First-principles data

Crystal; Case; Functional; Remark; Ru 3d5/2 binding energy (referenced to the Fermi level, calibrated to one measured line) [eV]; Ruthenium 3d5/2 core-electron binding energy shift (ΔCEBE) from the same level in the substrate [eV]; ΔBE_initial(Ru 3d5/2) vs. substrate peak [eV]; Final-state contribution to the Ru 3d5/2 core-level shift relative to the substrate peak [eV]
Ru(0001) with one hcp-bound O atom per four top-layer Ru atoms (2×2 periodicity); "surface Ru atom (bonded to H and 9 Ru; 1.2 Å below the adsorbate-free surface's top heavy atom) beside intact adsorbed Pt(MeCp)Me3, at a coverage of 0.99/nm²"; r²SCAN ΔSCF on r²SCAN+rVV10 geometries; "its lab check passed, but had no case like this; partly dissociated, with a bond stretched by over 18%"; 279.60; -0.39; -0.36; -0.03